Simulation summary

Boltzmann equation in PBEsol predicts that zircon ThGeO4 has a PBEsol mean lattice thermal conductivity κ_L at 600 K of 5.09 W m⁻¹ K⁻¹.